Calculations on La2Ir2Si2B (C2/m) with r2SCAN yield an electronic density of states N(E$_F$) with SO coupling of 0.35 per eV per atom and a cohesive energy E$_c$ including the spin-orbit interaction of 6.14 eV/atom.